Calculated properties

Bi₂Pd₂K [No. 12] was studied in r2SCAN+rVV10, where its K-site V_zz equals -1.61 ×10²¹ V/m², its quadrupole asymmetry parameter for potassium equals 0.32, its modulus of the potassium nuclear quadrupole coupling e²Qq/h equals 2.35 MHz, its highest pure quadrupole resonance frequency of potassium equals 1.20 MHz, its Pd-site V_zz equals -4.80 ×10²¹ V/m² and its quadrupole asymmetry parameter for palladium equals 0.98. SnFe₂MnN [No. 123] was studied in r²SCAN, where its Mn-site V_zz equals -2.86 ×10²¹ V/m², its quadrupole asymmetry parameter for manganese equals 0.00, its modulus of the manganese nuclear quadrupole coupling e²Qq/h equals 22.8 MHz, its highest pure quadrupole resonance frequency of manganese equals 6.85 MHz, its Fe-site V_zz equals 3.74 ×10²¹ V/m² and its quadrupole asymmetry parameter for iron equals 0.53. SnAlSe [No. 166] was studied in r2SCAN+rVV10, where its Al-site V_zz equals -2.02 ×10²¹ V/m², its quadrupole asymmetry parameter for aluminum equals 0.00, its modulus of the aluminum nuclear quadrupole coupling e²Qq/h equals 7.16 MHz, its highest pure quadrupole resonance frequency of aluminum equals 2.15 MHz, its Sn-site V_zz equals -3.10 ×10²¹ V/m² and its quadrupole asymmetry parameter for tin equals 0.00. CaMnP₂O₈ [No. 12] was studied in r2SCAN+U, where its Ca-site V_zz equals -3.75 ×10²¹ V/m², its quadrupole asymmetry parameter for calcium equals 0.75, its modulus of the calcium nuclear quadrupole coupling e²Qq/h equals 3.70 MHz, its highest pure quadrupole resonance frequency of calcium equals 0.744 MHz, its Mn-site V_zz equals -4.02 ×10²¹ V/m² and its quadrupole asymmetry parameter for manganese equals 0.13. Within r2SCAN+rVV10, SnY₄S₂ [No. 63] is found to have a Sn-site V_zz of -12.7 ×10²¹ V/m², a quadrupole asymmetry parameter for tin of 0.50, a S-site V_zz of 1.71 ×10²¹ V/m², a quadrupole asymmetry parameter for sulfur of 0.93, a modulus of the sulfur nuclear quadrupole coupling e²Qq/h of 2.87 MHz and a highest pure quadrupole resonance frequency of sulfur of 1.63 MHz. CuAlBr3Cl [P1] was studied in r2SCAN+rVV10, where its Cu-site V_zz equals -0.56 ×10²¹ V/m², its quadrupole asymmetry parameter for copper equals 0.62, its modulus of the copper nuclear quadrupole coupling e²Qq/h equals 2.96 MHz, its highest pure quadrupole resonance frequency of copper equals 1.57 MHz, its Al-site V_zz equals -0.28 ×10²¹ V/m² and its quadrupole asymmetry parameter for aluminum equals 0.63. Ga₂Cu₂Hf [No. 139] was studied in r²SCAN, where its Hf-site V_zz equals 11.9 ×10²¹ V/m², its quadrupole asymmetry parameter for hafnium equals 0.00, its modulus of the hafnium nuclear quadrupole coupling e²Qq/h equals 970 MHz, its highest pure quadrupole resonance frequency of hafnium equals 208 MHz, its Cu-site V_zz equals 0.33 ×10²¹ V/m² and its quadrupole asymmetry parameter for copper equals 0.00. BiAs₃ [No. 166] was studied in r2SCAN+rVV10, where its Bi-site V_zz equals -2.01 ×10²¹ V/m², its quadrupole asymmetry parameter for bismuth equals 0.00, its modulus of the bismuth nuclear quadrupole coupling e²Qq/h equals 20.5 MHz, its highest pure quadrupole resonance frequency of bismuth equals 3.41 MHz, its As-site V_zz equals -7.70 ×10²¹ V/m² and its quadrupole asymmetry parameter for arsenic equals 0.94. Within r2SCAN+rVV10, In₄YI₇ [No. 12] is found to have an Y-site V_zz of 3.44 ×10²¹ V/m² and a quadrupole asymmetry parameter for yttrium of 0.35. Within r²SCAN, Zn₆PdTi₅ [No. 71] is found to have a Pd-site V_zz of -2.74 ×10²¹ V/m², a quadrupole asymmetry parameter for palladium of 0.95, a modulus of the palladium nuclear quadrupole coupling e²Qq/h of 43.8 MHz and a highest pure quadrupole resonance frequency of palladium of 11.7 MHz. Within r²SCAN, Tl₃O₄ [No. 227] is found to have an O-site V_zz of 4.17 ×10²¹ V/m², a quadrupole asymmetry parameter for oxygen of 0.00, a modulus of the oxygen nuclear quadrupole coupling e²Qq/h of 2.58 MHz and a highest pure quadrupole resonance frequency of oxygen of 0.775 MHz. Within r²SCAN, Ni₉Zr₂Ca [No. 166] is found to have a Ca-site V_zz of 2.32 ×10²¹ V/m², a quadrupole asymmetry parameter for calcium of 0.00, a modulus of the calcium nuclear quadrupole coupling e²Qq/h of 2.29 MHz, a highest pure quadrupole resonance frequency of calcium of 0.490 MHz, a Zr-site V_zz of 2.95 ×10²¹ V/m² and a quadrupole asymmetry parameter for zirconium of 0.00. Sr2FeTaO6 [Fm-3m] was studied in r2SCAN+U, where its O-site V_zz equals 1.97 ×10²¹ V/m², its quadrupole asymmetry parameter for oxygen equals 0.00, its modulus of the oxygen nuclear quadrupole coupling e²Qq/h equals 1.22 MHz and its highest pure quadrupole resonance frequency of oxygen equals 0.367 MHz. Within r2SCAN+U, TaMnCuO₆ [No. 102] is found to have a Cu-site V_zz of 0.75 ×10²¹ V/m², a quadrupole asymmetry parameter for copper of 1, a modulus of the copper nuclear quadrupole coupling e²Qq/h of 3.98 MHz, a highest pure quadrupole resonance frequency of copper of 2.30 MHz, a Mn-site V_zz of 0.75 ×10²¹ V/m² and a quadrupole asymmetry parameter for manganese of 0.64. Al₂C₃N₆ [No. 167] was studied in r²SCAN, where its N-site V_zz equals 2.15 ×10²¹ V/m², its quadrupole asymmetry parameter for nitrogen equals 0.91, its modulus of the nitrogen nuclear quadrupole coupling e²Qq/h equals 1.06 MHz and its highest pure quadrupole resonance frequency of nitrogen equals 1.04 MHz. Tl3ScSb2Se6 [C2/m] was studied in r2SCAN+rVV10, where its Sc-site V_zz equals 0.48 ×10²¹ V/m², its quadrupole asymmetry parameter for scandium equals 0.27, its modulus of the scandium nuclear quadrupole coupling e²Qq/h equals 2.55 MHz, its highest pure quadrupole resonance frequency of scandium equals 0.543 MHz, its Sb-site V_zz equals -1.35 ×10²¹ V/m² and its quadrupole asymmetry parameter for antimony equals 0.06.